Calculated properties

Formula; System; Theory; Remark; O 1s binding energy shift without final-state effects, relative to the O average in the defect-free film [eV]; Initial-state O 1s core-level shift (CLS) from the same atom's binding energy in the pristine structure [eV]
In-Ga-Zn oxide (amorphous, 1:1:2 metal atomic ratio); "O atom (bonded to 1 In, 1 Ga and 2 Zn; 2.43 Å from the defect) at interstitial H (charge -1; as H on metal; nearest metals Ga at 1.7 Å, In at 1.9 Å, Zn at 2.8 Å, Zn at 2.9 Å and Zn at 3.2 Å)"; r²SCAN; "not checked against measurements; a learned potential made the glass; usually not the lowest form at this charge; without the cell's charged background, about 0.2 eV higher per unit of positive charge; with the core hole its sign may differ"; 0.20; -0.05
amorphous In-Zn-O with In:Zn = 1:1; "O atom (neighbours Zn at 1.95 Å (which has 4 O), Zn at 1.96 Å (4 O), In at 2.10 Å (3 O), In at 2.51 Å (5 O); 2.86 Å from the defect) at an O vacancy (charge 0; the missing O was bonded to 1 In and 2 Zn; nearest metals In at 1.2 Å, Zn at 1.8 Å, Zn at 1.8 Å, In at 3.4 Å and Zn at 3.5 Å)"; r²SCAN; "not checked against measurements; a learned potential made the glass; with the core hole its sign may differ"; 0.13; 0.49
amorphous In-Ga-O with In:Ga = 1:1; "O atom (bonded to 1 In and 2 Ga; 3.64 Å from the defect) at an O vacancy (charge +2; the missing O was bonded to 4 In; nearest metals In at 2.1 Å, In at 2.2 Å, In at 2.2 Å, In at 2.2 Å and Ga at 3.4 Å)"; r²SCAN; "not checked against measurements; a learned potential made the glass; without the cell's charged background, about 0.2 eV higher per unit of positive charge; with the core hole its sign may differ"; -0.36; -0.10
amorphous form of Ga2O3; "O atom (bonded to 3 Ga; 2.63 Å from the defect) at an O vacancy (charge +2; the missing O was bonded to 3 Ga; nearest metals Ga at 2.3 Å, Ga at 2.3 Å, Ga at 2.5 Å, Ga at 3.1 Å and Ga at 3.1 Å)"; r²SCAN; "not checked against measurements; a learned potential made the glass; without the cell's charged background, about 0.2 eV higher per unit of positive charge; with the core hole its sign may differ"; 0.48; 0.72
amorphous In-Ga-O with In:Ga = 1:2; "O atom (bonded to 3 Ga; 2.72 Å from the defect) at interstitial H (charge -1; as H on metal; nearest metals Ga at 1.5 Å, Ga at 2.5 Å, Ga at 3.0 Å, Ga at 3.1 Å and Ga at 3.3 Å)"; r²SCAN; "not checked against measurements; a learned potential made the glass; usually not the lowest form at this charge; without the cell's charged background, about 0.2 eV higher per unit of positive charge; with the core hole its sign may differ"; 0.08; -0.13
amorphous In-Zn-O with In:Zn = 1:3; "O atom (bonded to 1 In and 3 Zn; 3.31 Å from the defect) at an O vacancy holding one H (charge +1; as H on metal; the missing O was bonded to 1 In and 3 Zn; nearest metals Zn at 1.8 Å, In at 2.1 Å, Zn at 2.5 Å, Zn at 2.6 Å and Zn at 2.9 Å)"; r²SCAN; "not checked against measurements; a learned potential made the glass; without the cell's charged background, about 0.2 eV higher per unit of positive charge; with the core hole its sign may differ"; -0.14; -0.10
amorphous Ga-Zn-O with Ga:Zn = 1:1; "O atom (bonded to 2 Ga and 1 Zn; 3.10 Å from the defect) at an O vacancy holding one H (charge +1; as H on metal; the missing O was bonded to 1 Ga and 2 Zn; nearest metals Ga at 1.7 Å, Zn at 2.0 Å, Zn at 2.2 Å, Zn at 2.9 Å and Zn at 3.8 Å)"; r²SCAN; "not checked against measurements; a learned potential made the glass; without the cell's charged background, about 0.2 eV higher per unit of positive charge; with the core hole its sign may differ"; -0.26; 0.31
amorphous In-Ga oxide (In:Ga = 1:5); "O atom (bonded to 1 In and 2 Ga; to 2 Ga without the defect; 3.52 Å from the defect) at an O vacancy (charge 0; the missing O was bonded to 1 In and 2 Ga; nearest metals Ga at 1.4 Å, In at 2.0 Å, Ga at 2.7 Å, Ga at 2.9 Å and Ga at 3.3 Å)"; r²SCAN; "not checked against measurements; a learned potential made the glass; with the core hole its sign may differ"; -0.84; 0.65
amorphous In-Zn-O with In:Zn = 1:2; "O atom (bonded to 2 In and 2 Zn; to 2 In and 1 Zn without the defect; 3.24 Å from the defect) at interstitial H (charge -1; as a hydroxyl; nearest metals Zn at 2.5 Å, Zn at 2.7 Å, In at 2.8 Å, Zn at 2.8 Å and In at 3.1 Å)"; r²SCAN; "not checked against measurements; a learned potential made the glass; it may ionize in a larger cell; metals trap two of the electrons, and in HSE06 such forms are almost never as stable as charge +1; includes a lasting rearrangement of the glass; without the cell's charged background, about 0.2 eV higher per unit of positive charge; with the core hole its sign may differ"; -0.15; 0.10
amorphous In-Ga-O with In:Ga = 2:1; "O atom (bonded to 4 In; 2.47 Å from the defect) at interstitial H (charge -1; as H on metal; nearest metals Ga at 1.7 Å, In at 1.9 Å, Ga at 3.0 Å, In at 3.2 Å and In at 3.4 Å)"; r²SCAN; "not checked against measurements; a learned potential made the glass; the structure isn't a minimum in HSE06; usually not the lowest form at this charge; without the cell's charged background, about 0.2 eV higher per unit of positive charge; with the core hole its sign may differ"; 0.02; -0.34
amorphous In-Zn-O with In:Zn = 2:1; "O atom (bonded to 4 In; 3.62 Å from the defect) at interstitial H (charge +1; as a hydroxyl; nearest metals Zn at 2.4 Å, In at 2.6 Å, In at 2.8 Å, In at 2.9 Å and In at 3.0 Å)"; r²SCAN; "not checked against measurements; a learned potential made the glass; the structure isn't a minimum in HSE06; without the cell's charged background, about 0.2 eV higher per unit of positive charge; with the core hole its sign may differ"; -0.39; 0.10
In-Ga-Zn oxide (amorphous, 10:1:1 metal atomic ratio); "O atom (bonded to 4 In; 2.87 Å from the defect) at an O vacancy with one H 2.5 Å away (charge -1; as H on metal; the missing O was bonded to 2 In and 1 Ga; the metals nearest to the vacant site are In at 1.4 Å, Ga at 1.6 Å, In at 2.2 Å, In at 3.2 Å and In at 3.5 Å)"; r²SCAN; "not checked against measurements; a learned potential made the glass; metals trap two of the electrons, and in HSE06 such forms are almost never as stable as charge +1; without the cell's charged background, about 0.2 eV higher per unit of positive charge; with the core hole its sign may differ"; 0.20; -0.06
amorphous Ga-Zn-O with Ga:Zn = 1:2; "O atom (bonded to 1 Ga and 3 Zn; 2.65 Å from the defect) at an O vacancy holding one H (charge +1; as H on metal; the missing O was bonded to 1 Ga and 3 Zn; nearest metals Ga at 1.9 Å, Zn at 2.0 Å, Zn at 2.5 Å, Zn at 2.6 Å and Zn at 3.5 Å)"; r²SCAN; "not checked against measurements; a learned potential made the glass; without the cell's charged background, about 0.2 eV higher per unit of positive charge; with the core hole its sign may differ"; 0.55; 0.05
In-Ga-Zn oxide (amorphous, 1:3:6 metal atomic ratio); "O atom (bonded to 1 Ga and 3 Zn; to 1 Ga and 2 Zn without the defect; 2.61 Å from the defect) at an O vacancy (charge +2; the missing O was bonded to 1 In and 3 Zn; nearest metals Zn at 2.2 Å, Zn at 2.2 Å, Zn at 2.3 Å, In at 2.4 Å and Zn at 3.0 Å)"; r²SCAN; "not checked against measurements; a learned potential made the glass; includes a lasting rearrangement of the glass; without the cell's charged background, about 0.2 eV higher per unit of positive charge; with the core hole its sign may differ"; 0.16; 0.51
In-Ga-Zn oxide (amorphous, 1:4:1 metal atomic ratio); "O atom (bonded to 1 In, 1 Ga and 1 Zn; 2.84 Å from the defect) at an O vacancy holding one H (charge +1; as H on metal; the missing O was bonded to 3 Ga and 1 Zn; nearest metals Ga at 1.8 Å, Ga at 2.0 Å, Ga at 2.4 Å, Zn at 2.6 Å and Ga at 3.6 Å)"; r²SCAN; "not checked against measurements; a learned potential made the glass; without the cell's charged background, about 0.2 eV higher per unit of positive charge; with the core hole its sign may differ"; 0.09; 0.03
amorphous form of In2O3; "O atom (bonded to 3 In; 3.87 Å from the defect) at interstitial H (charge -1; as a hydroxyl; nearest metals In at 2.6 Å, In at 2.7 Å, In at 2.7 Å, In at 2.9 Å and In at 2.9 Å)"; r²SCAN; "not checked against measurements; a learned potential made the glass; metals trap two of the electrons, and in HSE06 such forms are almost never as stable as charge +1; includes a lasting rearrangement of the glass; without the cell's charged background, about 0.2 eV higher per unit of positive charge; with the core hole its sign may differ"; -0.41; -0.17